Task: estimate the r2SCAN+rVV10 result for As2Cd2Mg(111) surface (space group P42/nmc, tetragonal).
Answer: γ_surf 0.70 J/m^2

Task: estimate the isotropic Eliashberg theory in PBEsol result for ErGa3 (space group Pm-3m, cubic).
Answer: isotropic Migdal–Eliashberg critical temperature 1.8 K

Task: estimate the hybrid DFT (HSE06) result for BF6NO (space group P1, triclinic).
Answer: calculated energy band gap 3.87 eV

In experiments on MgTe (wurtzite (B4), P63mc), the formation enthalpy is -208 kJ/mol (298 K).
Task: estimate the r2SCAN+rVV10 result for NaCl-type magnesium telluride.
Answer: ΔEf -0.99 eV per atom

Q: What does DFT (r2SCAN) give for HoPdSc(112) surface (space group Pnma, orthorhombic)?
A: The γ_surf is 1.26 J/m^2.

Task: estimate the DFT (r2SCAN) result for NiGeTe (space group P213).
Answer: rigidity modulus 51 GPa and modulus of elasticity in tension 131 GPa

Task: estimate the r2SCAN+rVV10 result for As3GaMgSi (space group P2221, orthorhombic).
Answer: volume 22.9 Å^3/atom

Task: estimate the r2SCANh result for O8Ti2Tl4Zr (space group C2/m, monoclinic).
Answer: calculated energy band gap 3.11 eV

Q: What does r2SCAN+rVV10 give for AsAuBa2 (space group Fm-3m, cubic)?
A: The rigidity modulus is 24 GPa and the modulus of elasticity in tension is 61 GPa.

Q: What does Boltzmann equation in r2SCAN+rVV10 give for MgSe2Zn (space group Pmc21, orthorhombic) (temperature: 300)?
A: The lattice thermal conductivity (κxx + κyy + κzz)/3 at 300 K (r2SCAN, BTE) is 10.92 W/(m K), the lattice thermal conductivity along the least conductive direction at 300 K (dispersion-corrected r2SCAN) is 8.68 W/(m K), the ratio of the largest to the smallest principal lattice thermal conductivity at 300 K in r2SCAN with van der Waals interactions is 1.5, the mean fractional phonon linewidth ⟨Γ/ω⟩ at T = 300 K from vdW-corrected r²SCAN is 0.9 % and the wave-like tunneling fraction of the lattice thermal conductivity at 300 K from the Boltzmann transport equation with r2SCAN is 3.08 %.

Task: estimate the r2SCAN+U with independent particles and r2SCAN+U's gap result for MoO4W (space group Cmmm, orthorhombic).
Answer: difference in optical absorption threshold between polarizations 0.57 eV, IPA optical dielectric constant 6.95, α(589 nm) 13.09 per μm and theoretical maximum solar cell efficiency for a film 30 nm thick 2.1 %

Task: estimate the DFT (r2SCAN) result for MgSe4Zn3 (space group P-43m, cubic).
Answer: calculated energy band gap 2.13 eV

Task: estimate the r2SCAN+U result for iron antimonate (space group Cmmm, orthorhombic).
Answer: largest local moment 4.03 μB, saturation magnetic polarisation Js 0.00 T and energy advantage of parallel spin alignment over the best alternative arrangement -30 meV per magnetic atom

Task: estimate the DFT (r2SCAN) result for the (110) surface of Ta2W3Si10 (space group C2/m).
Answer: γ_surf 2.39 J/m^2

Task: estimate the hybrid DFT (HSE06) result for F3Sn (space group R-3, rhombohedral).
Answer: calculated minimum vertical gap between the valence and conduction bands 4.73 eV and bandgap calculated with spin–orbit coupling (SOC) 4.44 eV

Task: estimate the hybrid DFT (HSE06) result for KNbSe2 (space group P-6m2).
Answer: calculated energy band gap 1.12 eV

Task: estimate the DFT (r2SCAN) result for Ag2LiSb (space group I4/mmm, tetragonal).
Answer: volumetric mass density 7.59 g/cm³, energy relative to competing phases 43 meV/atom, energy of cohesion 2.67 eV per atom and electronic DOS g(EF) 0.19 per eV per atom

Q: What does an independent-particle absorption spectrum (r2SCAN+rVV10, shifted to HSE06's gap) give for Ag2HgSSe3Si (space group Cm, monoclinic)?
A: The calculated blueshift of the optical absorption onset from the electronic band gap is 0.14 eV, the birefringence (λ = 589 nm) is 0.310 and the n(589 nm) is 3.10.

Q: What does DFT (r2SCAN) give for N6NdPrW2(111) surface (space group Pc, monoclinic)?
A: The γ_surf is 1.55 J/m^2.

Q: What does DFT (r2SCAN) give for Ba4Ga5Zn3 (space group P-6m2, hexagonal) (remark: the magnetic order is undecided)?
A: The net spin moment is 0.01 μ_B/atom.

Q: What does DFT (r2SCAN) give for AsKP2S6 (space group P1, triclinic)?
A: The volume is 27.7 Å^3/atom.

Q: What does DFT (r2SCAN) give for O18Ru2Sb4Sr3 (space group P-31m, trigonal)?
A: The largest local moment is 1.41 μB, the saturation magnetic polarisation Js is 0.00 T and the energy advantage of parallel spin alignment over the best alternative arrangement is -234 meV per magnetic atom.

Experimentally, BaTiO3 (P4mm) has a formation enthalpy of -1659.8 kJ/mol, or -3.4405 eV/atom (298 K).
Task: estimate the r2SCAN+rVV10 result for tetragonal BTO (space group P4mm, tetragonal).
Answer: ΔEf -3.49 eV per atom

In experiments on Ca2Nb2O7 (phase not stated), the density is 4.39 g/cm³.
Q: What does r2SCANh give for calcium pyroniobate (space group Cc, monoclinic)?
A: The calculated minimum vertical gap between the valence and conduction bands is 2.91 eV, the volumetric mass density is 4.44 g/cm³ and the energy relative to competing phases is 38 meV/atom.